Calculated properties

amorphous InGaZnO4, O atom (bonded to 2 In and 1 Ga at 1.83 to 2.06 Å), defect-free, quenched sample 5 by r²SCAN with semicore states (remark: such values missed their lab check; a learned potential made the glass) => ¹⁷O quadrupolar coupling constant C_Q 5.39 MHz